Relaxed structures from a DFT study of interstitial C near the interface of nitrided SiO2 on 4H-SiC(11-20)

They can include metastable forms and reference structures, such as a clean host or a free molecule. Learned potentials proposed many of the starting structures, and made any amorphous part.

A periodic cell (C69H4N12O60Si107, charge -2), relaxed in r2SCAN:
252
Lattice="10.6618 0 0 0 10.0772 0 0.2082 1.0451 27.3764" pbc="T T T"
N 8.652 7.958 0.179
Si 2.688 0.197 0.606
C 2.758 2.142 0.573
Si 6.954 7.877 0.557
Si 8.128 0.436 0.723
Si 0.976 2.888 0.651
Si 9.926 5.374 0.661
C 9.856 7.254 0.74
Si 0.919 7.909 0.728
C 6.459 9.7 0.693
Si 6.303 2.87 0.804
N 0.874 4.645 0.848
Si 4.586 5.337 0.78
N 7.891 2.197 0.946
N 6.222 4.614 0.92
N 4.533 6.995 0.894
N 1.054 9.675 0.854
C 8.941 4.666 2.148
Si 3.663 7.722 2.132
C 3.661 9.654 2.12
Si 5.442 0.221 2.159
Si 0.116 0.263 2.193
C 0.072 2.15 2.155
Si 3.61 2.744 2.211
Si 8.931 2.797 2.204
C 3.578 4.618 2.231
Si 1.821 5.289 2.187
Si 7.168 5.294 2.221
C 1.821 7.167 2.206
Si 8.958 7.878 2.199
C 9.011 9.79 2.236
C 5.374 2.127 2.251
C 7.205 7.146 2.27
Si 2.757 0.211 3.698
C 2.712 2.112 3.742
Si 0.941 2.768 3.725
Si 4.488 5.282 3.747
Si 9.826 5.313 3.725
Si 0.95 7.798 3.746
Si 6.271 7.792 3.729
C 6.31 9.691 3.742
Si 8.091 0.28 3.756
C 8.07 2.172 3.788
Si 6.278 2.768 3.766
C 0.94 4.658 3.758
C 6.277 4.654 3.781
C 4.49 7.178 3.774
C 9.839 7.202 3.795
C 0.974 9.692 3.758
Si 0.076 0.245 5.279
Si 5.409 0.239 5.264
C 0.061 2.143 5.289
C 5.389 2.134 5.306
Si 3.61 2.755 5.273
Si 8.948 2.779 5.299
C 3.607 4.644 5.303
C 8.943 4.665 5.291
Si 1.832 5.284 5.279
Si 7.163 5.292 5.289
C 1.844 7.178 5.302
C 7.168 7.184 5.301
Si 3.62 7.797 5.283
Si 8.948 7.807 5.293
C 3.631 9.687 5.278
C 8.959 9.699 5.307
C 2.724 2.137 6.833
C 8.056 2.145 6.85
Si 0.948 2.764 6.815
Si 6.277 2.766 6.823
C 0.946 4.653 6.835
C 6.278 4.653 6.843
Si 4.501 5.282 6.821
Si 9.834 5.292 6.816
C 4.508 7.178 6.844
C 9.839 7.183 6.849
Si 0.954 7.802 6.818
Si 6.285 7.803 6.816
C 0.959 9.692 6.84
C 6.288 9.693 6.827
Si 2.734 10.32 6.808
Si 8.066 10.326 6.824
Si 5.397 10.324 8.346
C 5.387 2.141 8.369
C 10.721 2.139 8.371
Si 3.611 2.764 8.362
Si 8.944 2.765 8.371
C 3.612 4.652 8.374
C 8.945 4.653 8.372
Si 1.836 5.283 8.356
Si 7.17 5.287 8.36
C 1.845 7.178 8.367
C 7.177 7.18 8.367
Si 3.621 7.803 8.362
Si 8.953 7.803 8.363
C 3.619 9.693 8.37
C 8.953 9.693 8.378
Si 0.068 10.322 8.368
C 2.719 2.139 9.922
C 8.05 2.14 9.925
Si 0.939 2.758 9.902
Si 6.272 2.767 9.891
C 0.946 4.648 9.906
C 6.28 4.656 9.909
Si 4.505 5.285 9.895
Si 9.831 5.28 9.899
C 4.517 7.182 9.915
C 9.848 7.175 9.906
Si 0.964 7.798 9.891
Si 6.294 7.805 9.887
C 0.956 9.688 9.932
C 6.287 9.693 9.89
Si 2.732 10.32 9.905
Si 8.064 10.323 9.902
C 10.711 2.133 11.45
C 5.389 2.152 11.433
C 3.627 4.661 11.443
Si 1.841 5.271 11.427
Si 7.159 5.29 11.435
C 1.858 7.179 11.425
C 7.186 7.186 11.427
Si 3.639 7.803 11.447
Si 8.974 7.803 11.429
Si 5.407 10.327 11.41
Si 3.6 2.768 11.453
Si 8.927 2.751 11.464
C 8.932 4.645 11.455
C 3.619 9.7 11.463
C 8.948 9.696 11.453
Si 10.726 10.312 11.473
C 2.672 2.147 13.044
Si 0.898 2.725 13.01
Si 6.257 2.774 12.981
C 0.939 4.629 12.982
C 6.274 4.664 13.021
Si 4.489 5.293 12.996
Si 9.852 5.287 12.958
C 4.563 7.175 13.022
C 9.898 7.174 12.969
Si 1.005 7.792 12.974
Si 6.328 7.801 12.976
C 6.3 9.696 12.956
Si 2.714 10.339 13.004
Si 8.078 10.301 13.012
C 8.025 2.129 13.051
C 0.959 9.68 13.083
N 2.022 7.11 14.248
N 10.583 2.009 14.332
N 5.231 2.146 14.266
N 3.501 4.629 14.319
N 7.331 7.143 14.286
Si 1.89 5.373 14.41
Si 8.946 7.819 14.441
N 9.017 9.582 14.358
Si 5.353 10.458 14.367
Si 8.999 2.768 14.539
Si 3.647 2.875 14.465
C 9.006 4.671 14.549
Si 7.25 5.383 14.461
Si 3.599 7.823 14.478
C 3.658 9.688 14.487
Si 10.607 10.333 14.559
H 3.149 10.044 15.393
O 6.357 10.111 15.576
O 0.929 5.157 15.733
H 8.428 2.279 15.814
O 6.466 4.927 15.804
O 9.65 7.111 15.757
Si 9.987 5.499 15.915
O 4.193 7.316 15.907
O 3.144 2.522 15.995
O 0.453 9.904 16.078
O 4.16 4.677 17.132
Si 5.745 5.042 17.224
Si 6.412 10.003 17.154
Si 3.342 3.313 17.412
O 9.551 5.042 17.406
Si 4.65 7.587 17.428
O 5.154 9.109 17.621
O 7.79 9.311 17.565
Si 0.546 9.965 17.709
O 6.433 1.4 17.762
O 5.851 6.555 17.766
O 0.414 1.431 18.142
O 1.913 3.567 18.091
O 6.417 3.986 18.236
O 1.971 9.416 18.237
O 4.235 2.485 18.49
O 3.44 7.324 18.463
O 10.094 9.127 18.551
Si 5.843 2.55 18.702
Si 0.964 2.65 19.034
Si 9.892 5.013 18.986
Si 8.539 9.257 18.991
O 0.453 6.036 19.302
Si 2.756 8.505 19.331
O 10.335 3.527 19.441
O 7.9 8 19.773
O 8.633 5.483 19.894
O 8.276 10.575 19.899
O 3.945 9.332 20.029
O 6.321 2.32 20.205
O 1.836 2.156 20.291
O 1.792 7.91 20.483
Si 0.674 6.78 20.734
Si 8.446 6.852 20.767
Si 7.224 1.186 20.937
O 9.914 7.407 21.202
O 6.158 10.128 21.397
Si 4.572 9.763 21.457
O 3.772 1.031 21.826
Si 2.376 1.829 21.775
O 1.054 5.705 21.879
O 7.482 6.606 22.015
O 8.094 1.94 22.063
O 1.199 0.974 22.486
O 4.314 8.546 22.474
O 2.697 3.16 22.635
O 9.729 4.083 22.572
O 7.034 4.192 22.853
Si 8.365 3.256 22.988
Si 0.201 5.128 23.148
Si 6.85 5.759 23.271
O 5.332 6.313 23.52
Si 4.992 7.904 23.81
O 10.155 6.31 23.944
O 6.433 8.602 23.917
Si 1.07 10.837 24.098
Si 2.361 3.397 24.213
O 1.25 4.554 24.217
O 8.642 2.765 24.492
O 2.021 9.623 24.507
O 10.189 10.681 24.467
O 7.684 5.88 24.648
O 1.657 2.083 24.82
O 8.826 8.176 24.919
O 7.639 10.526 25.035
O 3.648 3.736 25.098
Si 9.071 6.603 25.103
O 4.059 8.244 25.084
Si 8.962 1.345 25.218
Si 7.421 8.933 25.161
Si 2.95 9.208 25.787
O 6.606 8.422 26.449
O 9.515 6.046 26.549
Si 4.09 3.996 26.644
O 3.453 10.559 26.592
O 9.281 1.586 26.758
O 5.639 3.471 26.844
H 0.451 3.603 26.793
O 4.143 5.611 26.842
O 1.954 8.436 26.78
H 6.105 11.012 27.169

A periodic cell (C69H4N12O60Si107, charge -2), relaxed in r2SCAN:
252
Lattice="10.6618 0 0 0 10.0772 0 0.2082 1.0451 27.3764" pbc="T T T"
Si 2.612 0.141 0.6
C 2.722 2.117 0.555
Si 0.943 2.856 0.643
Si 6.241 7.824 0.642
Si 7.984 0.392 0.713
Si 9.923 5.328 0.726
Si 6.268 2.846 0.806
Si 4.598 5.293 0.795
Si 0.914 7.806 0.765
C 6.284 9.705 0.761
N 7.848 2.144 0.939
N 0.865 4.611 0.868
N 6.213 4.597 0.921
N 4.649 7.036 0.898
N 0.978 9.579 0.863
N 10.014 7.064 0.959
C 0.034 2.108 2.149
C 7.205 7.157 2.142
C 3.603 9.652 2.139
C 8.952 9.684 2.147
Si 0.06 0.217 2.178
Si 5.36 0.26 2.221
Si 3.576 2.739 2.206
Si 8.903 2.759 2.201
C 3.578 4.637 2.232
C 8.922 4.641 2.178
Si 1.813 5.263 2.208
Si 7.164 5.276 2.217
C 1.877 7.142 2.221
Si 3.655 7.745 2.192
Si 8.974 7.774 2.188
C 5.337 2.144 2.269
Si 2.708 0.207 3.714
Si 8.058 0.232 3.733
C 2.685 2.109 3.737
Si 0.91 2.742 3.732
Si 9.813 5.273 3.745
Si 6.296 7.788 3.719
C 6.274 9.68 3.748
C 8.053 2.133 3.775
Si 6.262 2.76 3.78
C 0.927 4.635 3.76
C 6.277 4.652 3.778
Si 4.488 5.266 3.77
C 4.516 7.165 3.763
C 9.829 7.174 3.765
Si 0.957 7.781 3.753
C 0.929 9.674 3.752
Si 0.052 0.229 5.288
Si 5.387 0.229 5.283
C 0.042 2.123 5.292
C 5.372 2.125 5.309
Si 3.592 2.743 5.284
Si 8.931 2.751 5.306
C 3.598 4.632 5.302
C 8.934 4.639 5.295
Si 1.823 5.264 5.29
Si 7.161 5.277 5.297
C 1.842 7.16 5.29
C 7.174 7.169 5.273
Si 3.619 7.789 5.285
Si 8.948 7.792 5.29
C 3.606 9.678 5.271
C 8.938 9.679 5.283
C 2.708 2.126 6.835
C 8.039 2.128 6.849
Si 0.932 2.751 6.827
Si 6.263 2.755 6.837
C 0.939 4.637 6.834
C 6.271 4.643 6.839
Si 4.494 5.27 6.828
Si 9.828 5.271 6.827
C 4.506 7.165 6.826
C 9.838 7.164 6.826
Si 0.952 7.789 6.819
Si 6.282 7.793 6.809
C 0.942 9.678 6.834
C 6.273 9.679 6.823
Si 2.717 10.308 6.818
Si 8.049 10.311 6.822
C 7.175 7.167 8.345
C 5.373 2.131 8.373
C 10.707 2.127 8.375
Si 3.6 2.754 8.373
Si 8.931 2.754 8.379
C 3.606 4.642 8.37
C 8.938 4.64 8.371
Si 1.831 5.273 8.359
Si 7.165 5.276 8.363
C 1.844 7.166 8.352
Si 3.618 7.794 8.358
Si 8.95 7.792 8.352
C 3.609 9.683 8.362
C 8.943 9.68 8.362
Si 5.385 10.313 8.353
Si 10.717 10.31 8.374
C 2.707 2.13 9.925
C 8.038 2.131 9.927
Si 0.929 2.75 9.911
Si 6.263 2.76 9.899
C 0.941 4.638 9.903
C 6.276 4.647 9.905
Si 4.502 5.276 9.895
Si 9.827 5.272 9.9
C 4.517 7.172 9.899
C 9.847 7.166 9.886
Si 0.962 7.792 9.885
Si 6.293 7.797 9.877
C 0.95 9.68 9.926
C 6.281 9.684 9.883
Si 2.724 10.31 9.907
Si 8.057 10.314 9.9
C 5.38 2.144 11.436
C 3.625 4.654 11.438
Si 1.84 5.265 11.425
Si 7.158 5.283 11.434
C 1.858 7.172 11.41
C 7.187 7.179 11.41
Si 3.638 7.798 11.437
Si 8.974 7.798 11.416
C 8.946 9.689 11.442
Si 5.402 10.32 11.409
C 10.702 2.125 11.452
Si 8.92 2.744 11.469
Si 3.592 2.763 11.458
C 8.93 4.637 11.453
C 3.617 9.693 11.454
Si 10.722 10.305 11.472
C 6.301 9.69 12.948
C 2.666 2.141 13.044
Si 0.891 2.721 13.011
Si 6.252 2.769 12.984
C 0.938 4.624 12.979
C 6.273 4.659 13.02
Si 4.488 5.288 12.992
Si 9.852 5.28 12.957
C 4.563 7.17 13.009
C 9.898 7.168 12.952
Si 1.004 7.788 12.962
Si 6.329 7.796 12.965
Si 2.711 10.334 12.999
Si 8.076 10.296 13.005
C 8.019 2.123 13.053
C 0.959 9.676 13.079
N 2.022 7.106 14.235
N 10.579 2.005 14.334
N 5.226 2.141 14.268
N 3.499 4.626 14.312
N 7.332 7.136 14.272
N 9.019 9.578 14.348
Si 1.888 5.372 14.405
Si 8.946 7.817 14.425
Si 5.352 10.452 14.361
Si 8.995 2.764 14.541
Si 3.643 2.872 14.464
Si 7.249 5.378 14.462
Si 3.599 7.82 14.469
C 3.658 9.684 14.478
C 9.006 4.668 14.552
Si 10.606 10.328 14.561
H 3.148 10.038 15.384
O 6.355 10.102 15.57
O 0.925 5.163 15.73
O 9.653 7.118 15.742
H 8.421 2.272 15.814
O 6.473 4.926 15.811
Si 9.985 5.508 15.919
O 4.186 7.319 15.903
O 3.131 2.527 15.992
O 0.451 9.903 16.082
O 4.154 4.69 17.114
Si 5.739 5.046 17.226
Si 6.394 10.021 17.152
Si 3.318 3.337 17.401
O 9.543 5.09 17.421
Si 4.64 7.592 17.427
O 5.146 9.113 17.618
O 7.784 9.372 17.582
O 6.377 1.426 17.739
Si 0.542 9.978 17.715
O 5.845 6.562 17.762
O 0.429 1.451 18.127
O 1.882 3.614 18.057
O 6.39 3.995 18.257
O 1.951 9.405 18.259
O 4.192 2.514 18.498
O 3.431 7.323 18.462
O 10.081 9.168 18.568
Si 5.801 2.558 18.709
Si 0.947 2.69 19.009
Si 9.866 5.04 19.007
Si 8.528 9.307 19.011
O 0.442 6.035 19.35
Si 2.744 8.492 19.347
O 10.3 3.539 19.422
O 7.891 8.035 19.764
O 8.619 5.52 19.929
O 8.267 10.613 19.94
O 3.934 9.328 20.031
O 6.264 2.294 20.208
O 1.838 2.231 20.264
O 1.801 7.883 20.513
Si 0.65 6.788 20.78
Si 8.43 6.909 20.783
Si 7.185 1.193 20.971
O 9.902 7.455 21.219
O 6.156 10.091 21.416
Si 4.557 9.789 21.453
O 3.844 1.128 21.731
Si 2.44 1.904 21.72
O 0.971 5.717 21.951
O 7.459 6.715 22.033
O 7.984 2.001 22.108
O 1.32 1 22.452
O 4.187 8.619 22.493
O 2.754 3.249 22.572
O 9.692 4.008 22.624
O 7.013 4.331 22.888
Si 8.262 3.305 23.044
Si 10.794 5.074 23.198
Si 6.798 5.896 23.288
O 5.222 6.313 23.425
Si 4.838 7.875 23.79
O 10.031 6.172 24.055
O 6.269 8.513 24.065
Si 1.111 10.938 24.058
Si 2.438 3.439 24.155
O 1.219 4.48 24.226
O 10.232 1.112 24.32
O 8.383 2.853 24.591
O 1.824 9.594 24.551
O 7.774 10.377 24.64
O 7.557 6.108 24.709
O 1.939 2.048 24.783
C 9.451 8.439 25.037
Si 8.847 1.368 25.096
O 3.686 3.874 25.058
O 3.822 8.074 25.054
Si 9.001 6.628 25.229
Si 6.369 9.708 25.249
Si 2.802 9.131 25.758
O 10.105 9.063 25.812
O 7.005 8.598 26.527
Si 4.061 4.006 26.623
O 3.326 10.434 26.639
O 9.025 1.333 26.702
O 9.436 5.977 26.678
H 0.406 3.575 26.79
O 1.892 8.307 26.818
O 5.603 3.477 26.853
O 4.115 5.627 26.875
H 5.952 11.055 27.219

A periodic cell (C69H4N12O60Si107, charge +2), relaxed in r2SCAN:
252
Lattice="10.6618 0 0 0 10.0772 0 0.2082 1.0451 27.3764" pbc="T T T"
N 9.728 6.624 0.256
Si 9.865 4.906 0.485
Si 2.774 0.29 0.579
C 2.81 2.192 0.554
Si 1.019 2.807 0.627
Si 8.012 0.463 0.715
Si 6.194 7.873 0.713
C 6.314 9.741 0.706
Si 6.282 2.915 0.778
N 0.873 4.574 0.794
Si 4.594 5.346 0.764
C 10.021 7.612 0.845
Si 1.206 8.092 0.76
N 7.865 2.2 0.912
N 6.219 4.67 0.897
N 4.626 7.096 0.919
N 1.124 9.789 0.864
C 0.057 2.171 2.15
C 8.923 4.657 2.096
C 3.651 9.712 2.141
Si 0.113 0.317 2.205
Si 5.403 0.322 2.216
C 5.37 2.206 2.248
Si 3.61 2.807 2.206
Si 8.905 2.771 2.21
C 3.575 4.703 2.201
Si 1.794 5.289 2.154
Si 7.16 5.328 2.202
C 1.852 7.196 2.209
C 7.182 7.235 2.187
Si 3.672 7.809 2.219
C 8.956 9.839 2.201
Si 8.832 8.015 2.391
Si 2.739 0.275 3.724
C 2.705 2.173 3.721
Si 0.93 2.802 3.733
C 0.934 4.699 3.72
Si 9.821 5.31 3.699
C 9.836 7.23 3.721
C 0.953 9.732 3.748
C 6.29 9.747 3.749
Si 8.05 0.339 3.799
C 8.056 2.214 3.782
Si 6.264 2.827 3.779
C 6.282 4.719 3.759
Si 4.482 5.322 3.763
C 4.498 7.223 3.78
Si 0.966 7.852 3.77
Si 6.269 7.858 3.776
Si 0.071 0.291 5.303
Si 5.391 0.295 5.299
C 0.057 2.184 5.277
C 5.382 2.187 5.296
Si 3.601 2.8 5.288
Si 8.947 2.818 5.314
C 3.602 4.689 5.286
C 8.941 4.707 5.256
Si 1.826 5.32 5.283
Si 7.16 5.33 5.301
C 1.837 7.217 5.287
C 7.171 7.226 5.286
Si 3.613 7.849 5.315
Si 8.934 7.855 5.322
C 3.616 9.735 5.273
C 8.952 9.738 5.29
Si 2.726 0.287 6.833
Si 8.056 0.293 6.848
C 2.72 2.178 6.823
C 8.053 2.186 6.835
Si 0.945 2.802 6.832
Si 6.272 2.808 6.84
C 0.943 4.69 6.814
C 6.276 4.696 6.827
Si 4.496 5.32 6.835
Si 9.834 5.322 6.819
C 4.503 7.218 6.833
C 9.84 7.217 6.816
Si 0.955 7.845 6.837
Si 6.276 7.848 6.84
C 0.951 9.73 6.833
C 6.281 9.735 6.821
C 5.385 2.179 8.36
C 10.719 2.175 8.362
Si 3.608 2.8 8.378
Si 8.943 2.801 8.384
C 3.61 4.689 8.361
C 8.944 4.689 8.352
Si 1.833 5.317 8.367
Si 7.167 5.322 8.371
C 1.842 7.213 8.355
C 7.174 7.216 8.353
Si 3.617 7.841 8.382
Si 8.946 7.842 8.374
C 3.614 9.73 8.364
C 8.95 9.728 8.366
Si 0.065 10.36 8.388
Si 5.39 10.365 8.369
C 2.718 2.172 9.915
C 8.049 2.174 9.914
Si 0.938 2.791 9.916
Si 6.271 2.801 9.904
C 0.944 4.679 9.895
C 6.279 4.689 9.898
Si 4.502 5.317 9.907
Si 9.829 5.31 9.906
C 4.514 7.214 9.907
C 9.845 7.206 9.887
Si 0.961 7.833 9.905
Si 6.29 7.839 9.903
C 0.953 9.721 9.926
C 6.284 9.726 9.884
Si 2.729 10.355 9.924
Si 8.06 10.358 9.918
C 5.389 2.181 11.426
C 10.712 2.162 11.445
C 3.626 4.689 11.436
C 8.932 4.673 11.443
Si 1.839 5.299 11.437
Si 7.157 5.318 11.447
C 1.856 7.206 11.416
C 7.185 7.214 11.419
Si 8.97 7.834 11.439
C 8.948 9.723 11.445
Si 5.404 10.358 11.427
Si 3.598 2.798 11.467
Si 8.927 2.779 11.474
Si 3.637 7.832 11.463
C 3.618 9.728 11.46
Si 10.726 10.343 11.489
C 2.676 2.173 13.04
C 8.028 2.154 13.043
Si 0.899 2.75 13.022
Si 6.259 2.799 12.99
C 0.941 4.654 12.977
C 6.274 4.689 13.016
Si 4.488 5.318 13.007
Si 9.851 5.311 12.962
C 4.559 7.201 13.017
C 9.895 7.199 12.959
Si 1.003 7.819 12.985
Si 6.326 7.827 12.989
C 6.3 9.72 12.953
Si 8.075 10.329 13.024
Si 2.713 10.367 13.018
C 0.957 9.705 13.077
N 2.024 7.13 14.239
N 10.583 2.028 14.328
N 5.235 2.164 14.259
N 3.5 4.649 14.313
N 7.331 7.16 14.279
N 9.02 9.602 14.349
Si 1.891 5.395 14.421
Si 5.353 10.479 14.383
Si 9 2.791 14.547
Si 3.653 2.896 14.479
C 9.007 4.691 14.535
Si 7.249 5.398 14.474
Si 3.599 7.845 14.493
Si 8.941 7.84 14.455
C 3.655 9.711 14.489
Si 10.612 10.352 14.575
H 3.152 10.066 15.399
O 6.352 10.106 15.579
O 0.925 5.172 15.73
H 8.414 2.294 15.809
O 6.473 4.924 15.805
O 9.652 7.122 15.753
Si 9.983 5.508 15.916
O 4.202 7.318 15.9
O 3.149 2.52 15.991
O 0.462 9.888 16.069
O 4.173 4.66 17.128
Si 5.756 5.027 17.237
Si 6.406 9.982 17.162
Si 3.352 3.3 17.421
O 9.515 5.013 17.38
Si 4.651 7.571 17.434
O 7.78 9.268 17.549
O 5.141 9.099 17.63
Si 0.545 9.931 17.709
O 6.448 1.378 17.772
O 5.857 6.545 17.766
O 0.406 1.398 18.129
O 1.913 3.547 18.081
O 6.427 3.967 18.247
O 1.967 9.386 18.253
O 4.244 2.467 18.498
O 3.431 7.285 18.452
O 10.091 9.08 18.535
Si 5.853 2.529 18.708
Si 0.956 2.624 19.004
Si 9.859 4.967 18.958
Si 8.536 9.204 18.97
O 0.406 6.013 19.259
Si 2.736 8.448 19.331
O 10.326 3.493 19.424
O 7.892 7.949 19.76
O 8.604 5.412 19.888
O 8.272 10.512 19.896
O 3.929 9.243 20.071
O 6.328 2.273 20.218
O 1.83 2.127 20.27
O 1.769 7.849 20.486
Si 0.64 6.725 20.696
Si 8.419 6.788 20.737
Si 7.216 1.114 20.919
O 9.883 7.321 21.222
O 6.154 10.064 21.419
Si 4.569 9.72 21.462
Si 2.386 1.809 21.731
O 3.758 0.981 21.842
O 1.024 5.606 21.818
O 7.437 6.528 21.994
O 8.075 1.812 22.106
O 1.193 0.99 22.489
O 2.721 3.141 22.605
O 9.713 3.942 22.585
O 4.348 8.549 22.561
O 7.01 4.085 22.858
Si 8.337 3.143 22.981
Si 0.18 5.024 23.067
Si 6.793 5.658 23.206
O 5.276 6.219 23.506
Si 5.007 7.81 23.82
O 10.095 6.2 23.866
O 6.498 8.368 24.062
Si 1.121 10.841 24.078
Si 2.369 3.391 24.157
O 1.215 4.501 24.192
O 8.6 2.662 24.528
O 2.076 9.614 24.492
O 7.596 5.799 24.623
O 10.27 10.624 24.556
O 1.74 2.059 24.835
Si 9.042 6.352 25.045
O 7.709 10.339 25.018
O 3.634 3.804 25.069
Si 8.968 1.243 25.19
O 8.918 7.962 25.204
O 4.146 8.231 25.163
Si 7.514 8.764 25.22
Si 3.016 9.235 25.734
O 9.484 5.539 26.416
Si 4.09 4.07 26.579
O 3.514 10.564 26.617
O 6.927 8.375 26.675
O 9.187 1.31 26.803
H 0.481 3.49 26.787
O 5.633 3.542 26.818
O 4.136 5.694 26.823
O 2.026 8.484 26.805
H 5.989 1.057 27.188
